When a complex of aluminum incorporated on the hafnium sublattice and fluorine at an interstitial site in monoclinic HfO2 in P21/c (charge -1, spin 1/2, about C1 symmetry, nucleus: O with 1 O at 2.07 Å, 3 Hf at 2.19 to 2.24 Å and 1 F at 2.36 Å, part of the defect and with the most spin) is calculated with PBEsol on HSE06 geometries (remark: this charge is never the stable one), the isotropic hyperfine parameter a for ¹⁷O is -36.2 MHz, the b(¹⁷O) in A∥ = a + 2b is -83.6 MHz, the eQV_zz/h at the ¹⁷O nucleus is -7.41 MHz and the spin-up minus spin-down electron count in the atom's Voronoi cell is 0.534 electrons. We ran HSE06 on magnesium incorporated on the aluminum sublattice in α-Al2O3 in R-3c (charge +1, spin 1, about C1 symmetry, nucleus: O with 4 Al at 1.88 to 2.04 Å, 6.87 Å from the atom with the most spin) and found that its isotropic hyperfine parameter a for ¹⁷O is -11.7 MHz, its b(¹⁷O) in A∥ = a + 2b is -15.5 MHz, its eQV_zz/h at the ¹⁷O nucleus is -1.34 MHz, its nuclear quadrupole coupling asymmetry η is 0.88, its spin-up minus spin-down electron count in the atom's Voronoi cell is 0.181 electrons and its net s-electron spin within the atom's projector augmented-wave sphere is 0.004 electrons. We ran r2SCAN on HSE06 geometries on a vacancy of O next to a vacancy of O in alpha-quartz GeO2 in P3121 (charge +1, spin 1/2, about C1 symmetry, nucleus: O with 2 Ge at 1.73 to 1.77 Å, 3.55 Å from the atom with the most spin) (remark: this charge is never the stable one; in a test radical the isotropic part was over 25% off the all-electron value) and found that its isotropic hyperfine parameter a for ¹⁷O is -20.1 MHz and its b(¹⁷O) in A∥ = a + 2b is -3.97 MHz. When Si on Ga's site next to Zn on Ga's site in InGaZnO4 in P2/m (Ga and Zn ordered in rows, charge +1, spin 1/2, about C1 symmetry, nucleus: O with 1 Ga at 1.94 Å and 2 Zn at 2.06 to 2.15 Å, with the most spin) is calculated with HSE06, the isotropic hyperfine parameter a for ¹⁷O is -52.8 MHz, the b(¹⁷O) in A∥ = a + 2b is -120 MHz, the eQV_zz/h at the ¹⁷O nucleus is -12.3 MHz, the nuclear quadrupole coupling asymmetry η is 0.25, the spin-up minus spin-down electron count in the atom's Voronoi cell is 0.791 electrons and the net s-electron spin within the atom's projector augmented-wave sphere is 0.012 electrons. When a complex of arsenic incorporated on the silicon sublattice and fluorine at an interstitial site in quartz (SiO2) in P3221 (charge -1, spin 1/2, about C1 symmetry, nucleus: O with 1 Si at 1.59 Å and 1 As at 1.85 Å, 1.85 Å from the atom with the most spin) is calculated with HSE06 (remark: this charge is never the stable one), the isotropic hyperfine parameter a for ¹⁷O is -75.8 MHz, the b(¹⁷O) in A∥ = a + 2b is -27.2 MHz, the spin-up minus spin-down electron count in the atom's Voronoi cell is 0.157 electrons, the net s-electron spin within the atom's projector augmented-wave sphere is 0.009 electrons and the integrated p spin density inside the atomic PAW sphere is 0.130 electrons. We ran r2SCAN on HSE06 geometries on nitrogen at an interstitial site in wurtzite ZnO in P63mc (charge +2, spin 1/2, about Cs symmetry, nucleus: O with 4 Zn at 1.93 to 1.97 Å, 2.71 Å from the atom with the most spin, mean of 2 alike) (remark: this charge is never the stable one; in a test radical the isotropic part was over 25% off the all-electron value) and found that its isotropic hyperfine parameter a for ¹⁷O is -2.60 MHz and its b(¹⁷O) in A∥ = a + 2b is -1.59 MHz. When nitrogen at an interstitial site in m-ZrO2 (charge -2, spin 1/2, about C1 symmetry, nucleus: O with 4 Zr at 2.09 to 2.87 Å, 2.42 Å from the atom with the most spin) is calculated with DD-PBE0 on HSE06 geometries (remark: this charge is never the stable one), the isotropic hyperfine parameter a for ¹⁷O is -1.07 MHz, the b(¹⁷O) in A∥ = a + 2b is -2.87 MHz, the eQV_zz/h at the ¹⁷O nucleus is 1.75 MHz and the spin-up minus spin-down electron count in the atom's Voronoi cell is 0.018 electrons. When C on O's site in HfZrO4 in Pc (polar orthorhombic phase, Hf and Zr in alternate (001) planes, charge -1, spin 1/2, on the O site with 2 Hf and 2 Zr at a mean 2.19 Å, about C1 symmetry, nucleus: O with 2 Zr at 2.13 to 2.25 Å and 2 Hf at 2.15 to 2.27 Å, 2.53 Å from the atom with the most spin) is calculated with DD-PBE0 on HSE06 geometries (remark: this charge is never the stable one), the isotropic hyperfine parameter a for ¹⁷O is -32.3 MHz, the b(¹⁷O) in A∥ = a + 2b is -10.4 MHz, the eQV_zz/h at the ¹⁷O nucleus is -1.19 MHz and the spin-up minus spin-down electron count in the atom's Voronoi cell is 0.067 electrons. We ran HSE06 on a complex of phosphorus incorporated on the silicon sublattice and hydrogen at an interstitial site in Si2N2O in Cmc21 (charge +1, spin 1/2, about C1 symmetry, nucleus: O with 1 P at 1.55 Å and 1 Si at 1.68 Å, 2.4 Å from the atom with the most spin) (remark: this charge is never the stable one) and found that its isotropic hyperfine parameter a for ¹⁷O is -15.8 MHz, its b(¹⁷O) in A∥ = a + 2b is -3.96 MHz, its eQV_zz/h at the ¹⁷O nucleus is -7.71 MHz, its nuclear quadrupole coupling asymmetry η is 0.11, its spin-up minus spin-down electron count in the atom's Voronoi cell is 0.022 electrons and its net s-electron spin within the atom's projector augmented-wave sphere is 0.002 electrons. We ran DD-PBE0 on HSE06 geometries on scandium incorporated on the indium sublattice in bixbyite In2O3 in Ia-3 (charge +1, spin 1/2, on the In site with 6 O at a mean 2.19 Å, about C1 symmetry, nucleus: O with 1 Sc at 2.19 Å and 3 In at 2.21 to 2.52 Å, with the most spin) and found that its isotropic hyperfine parameter a for ¹⁷O is -39.2 MHz, its b(¹⁷O) in A∥ = a + 2b is -110 MHz, its eQV_zz/h at the ¹⁷O nucleus is -12.6 MHz and its spin-up minus spin-down electron count in the atom's Voronoi cell is 0.725 electrons. When nitrogen incorporated on the oxygen sublattice in MgO in Fm-3m (charge +2, spin 1/2, about C2v symmetry, nucleus: O with 1 N at 1.46 Å and 4 Mg at 1.98 to 2.29 Å, 1.46 Å from the atom with the most spin) is calculated with PBEsol on HSE06 geometries (remark: this charge is never the stable one), the isotropic hyperfine parameter a for ¹⁷O is -5.32 MHz, the b(¹⁷O) in A∥ = a + 2b is -24.0 MHz, the eQV_zz/h at the ¹⁷O nucleus is -12.6 MHz and the spin-up minus spin-down electron count in the atom's Voronoi cell is 0.135 electrons. When a missing titanium atom in rutile (TiO2) (charge 0, spin 1, about C1 symmetry, nucleus: O with 2 Ti at 1.80 Å, 2.49 Å from the atom with the most spin) is calculated with DD-PBE0 on HSE06 geometries (remark: the state is in doubt), the isotropic hyperfine parameter a for ¹⁷O is -0.87 MHz, the b(¹⁷O) in A∥ = a + 2b is -1.44 MHz, the eQV_zz/h at the ¹⁷O nucleus is -0.94 MHz and the spin-up minus spin-down electron count in the atom's Voronoi cell is 0.015 electrons. We ran r2SCAN on HSE06 geometries on a complex of iron incorporated on the gallium sublattice and hydrogen at an interstitial site in beta-Ga2O3 in C2/m (charge +1, spin 5/2, on the Ga site with 6 O at a mean 2.00 Å, about Cs symmetry, nucleus: O with 3 Ga at 1.86 to 2.08 Å and 1 Fe at 2.13 Å, 2.13 Å from the atom with the most spin, mean of 2 alike) (remark: in a test radical the isotropic part was over 25% off the all-electron value) and found that its isotropic hyperfine parameter a for ¹⁷O is -10.8 MHz and its b(¹⁷O) in A∥ = a + 2b is -2.67 MHz. When a vacancy of Si in HfSiO4 in I41/amd (charge -1, spin 1/2, about C1 symmetry, nucleus: O with 1 O at 1.31 Å and 2 Hf at 2.17 to 2.30 Å, 1.31 Å from the atom with the most spin) is calculated with PBEsol on HSE06 geometries, the isotropic hyperfine parameter a for ¹⁷O is -11.0 MHz, the b(¹⁷O) in A∥ = a + 2b is -48.1 MHz, the eQV_zz/h at the ¹⁷O nucleus is -12.8 MHz and the spin-up minus spin-down electron count in the atom's Voronoi cell is 0.282 electrons. We ran PBEsol on HSE06 geometries on a complex of oxygen incorporated on the nitrogen sublattice and oxygen at an interstitial site in beta-Si3N4 (charge 0, spin 1/2, on the N site with 3 Si at a mean 1.73 Å, about Cs symmetry, nucleus: O with 2 Si at 1.65 Å, part of the defect, 4.56 Å from the atom with the most spin) and found that its isotropic hyperfine parameter a for ¹⁷O is -0.07 MHz, its b(¹⁷O) in A∥ = a + 2b is -0.14 MHz, its eQV_zz/h at the ¹⁷O nucleus is -5.23 MHz and its spin-up minus spin-down electron count in the atom's Voronoi cell is 0.000 electrons.